{"compound": "magnesium zinc oxide (Mg₅Zn₂O₇)", "space_group": "Immm", "method": "r²SCAN", "formation energy from the elements [eV atom⁻¹]": -2.56}
{"compound": "arsenopyrite-type FeAsSe", "method": "r²SCAN", "formation energy from the elements [eV atom⁻¹]": -0.22}
{"compound": "barium silver antimonide (BaAg₂Sb₂)", "space_group": "P4/nmm", "method": "PBEsol+D3(BJ)", "remark": "doubtful: it includes the strain energy of another functional's geometry", "formation energy from the elements [eV atom⁻¹]": -0.50}
{"compound": "lead cadmium tin selenide (Pb₂Cd₂SnSe₅)", "space_group": "R3̄m", "method": "DFT-LDA", "remark": "doubtful: it includes the strain energy of another functional's geometry", "formation energy from the elements [eV atom⁻¹]": -0.47}